Calculated properties

crystal, space group, system, method, remark, result
ordered Ba0.5Sr0.5TeO3, Pm, -, PBE, doubtful: it includes the strain energy of another functional's geometry, ΔE_f -1.70 eV/atom
Ni3RuSi8, Cmmm, -, PBEsol, -, ΔE_f -0.45 eV/atom
CuRh, P-6m2, -1% (0001) biaxial strain, PBEsol, -, cell volume per atom 12.5 Å3/atom
AgTi, Pm-3m, -, PBE, -, electronic density of states near the Fermi level (within about 0.2 eV) 0.898 states/eV per atom; average Fermi velocity 3.014 10⁵ m/s; spin polarization P close to the Fermi level 6.01 %; largest local spin magnetic moment μ_spin 0.613 μB
ordered W0.5Mo0.5S2, -, "two-dimensional crystal, isotropic in-plane strain of +1%", LDA (VWN), -, "computed direct gap E_g,dir 1.714 eV"
NiNaKF4, I4mm, -, vdW-DF-cx, -, largest local spin magnetic moment μ_spin 1.678 μB
ordered HgTe0.5S0.5, Fmmm, -, r2SCAN, -, volumetric mass density 8.807 g/cc; nearest-neighbor distance averaged over all atoms 2.769 Å; unit-cell edge length a 7.344 Å; b 8.968 Å; c 12.85 Å; Hg-site bond distance averaged over the first neighbor shell 3.286 Å
10H-zinc(II) sulfide, -, under 3 GPa, PBE, -, volume change -3.881 %
Co4GeSi, P-6m2, -, PBE, -, cell volume per atom 11.1 Å3/atom
rock-salt cerium monosulfide, -, -, r2SCAN, -, average Fermi velocity 1.345 10⁵ m/s; G_H 55.61 GPa; VRH-averaged elastic modulus E 138.4 GPa; elastic stiffness constant C11 241.6 GPa; elastic stiffness constant C12 14.61 GPa; elastic stiffness constant C44 32.97 GPa
TaWMo2C4, P-6m2, -, PBEsol, -, cell volume per atom 12.1 Å3/atom
ordered Ga0.5In0.5P0.5As0.5, R3m, -, SCAN, -, "computed direct gap E_g,dir 0.165 eV"
B2 AlSc, Pm-3m, -, SCAN, -, electronic density of states near the Fermi level (within about 0.2 eV) 0.378 states/eV per atom; average Fermi velocity 4.892 10⁵ m/s
ordered Na0.25Li0.75H, Pmmm, -, r2SCAN, -, ΔE_f -0.40 eV/atom
GeZrCSn, P3m1, -, rev-vdW-DF2, -, cell volume per atom 20.3 Å3/atom
VTiSi2, Pmm2, -, MACE-MPA-0 (machine-learned potential), -, G_H 56.70 GPa; VRH-averaged elastic modulus E 151.4 GPa; Poisson's ratio (Hill) 0.335; isotropic aggregate V_P 6.971 km/s; polycrystalline transverse sound velocity 3.472 km/s; θ_D from the mean sound velocity 485.0 K
WRb2Br6, Fm-3m, -, PBEsol, -, electronic density of states near the Fermi level (within about 0.2 eV) 1.088 states/eV per atom; G_H 7.78 GPa; VRH-averaged elastic modulus E 19.89 GPa; elastic stiffness constant C11 21.90 GPa; elastic stiffness constant C12 11.58 GPa; elastic stiffness constant C44 10.24 GPa
ordered Hf0.25Ti0.75Si0.5Ge0.5, Pm, "ε_[100] = -1.2%, uniaxial", PET-OMAD-S (machine-learned potential), -, strain energy 1.722 meV/atom; uniaxial tensile stress (negative in compression) -2.950 GPa
SnPb3Se4, Cmmm, -0.75% biaxial strain in the (001) plane, PBE, -, longest Se bond length in the first coordination shell 3.115 Å; strain along the (001) plane normal 0.599 %
WZrS3Te, P3m1, -, PBE+D3(BJ), -, cell volume per atom 20.5 Å3/atom
ZrSSe, P-3m1, -, PBE+D3(BJ), -, ΔE_f -1.50 eV/atom
Cr2BiYO6, R3, -, WC, -, largest local spin magnetic moment μ_spin 2.819 μB
SnO, -, sheet, PBEsol, -, electron affinity χ 2.52 eV
Al2CS, P3m1, -, MACE-MPA-0 (machine-learned potential), -, G_H 55.71 GPa; VRH-averaged elastic modulus E 142.3 GPa; elastic stiffness constant C11 234.5 GPa; elastic stiffness constant C12 96.00 GPa; elastic stiffness constant C13 33.06 GPa; elastic stiffness constant C33 185.6 GPa